Computed values

PBEsol+SOC gives the (100) facet of orthorhombic Fe₃Ni₂ [#53] (4.0 Å thick film) a work function of 4.86 eV.
WC gives vanadium on the Y site in orthorhombic CaY₂O₄ [#63] (1/8 substitution) a total spin magnetic moment of the cell of 2 μB and a maximum local spin moment of 1.740 μB.